DFT results

Compound; Case; Functional; Remark; Molecular adsorption energy (negative if bound) [eV]
amorphous SiO2 with 4.1 OH per nm²; "(benzene)(1,3-cyclohexadiene)ruthenium adsorbed on a full inhibitor layer of bis(dimethylamino)dimethylsilane (bound by SiMe2(NMe2)2 + H* → SiC4H12N* + C2H7N; 2.1 per nm²), less one molecule per cell,, 1.45 nm² cell"; rev-vdW-DF2//r2SCAN+rVV10; "not checked against measurements; one patch of a glass that a learned potential made; the reference layer relaxed to a lower form; the slab has a lower form"; -0.72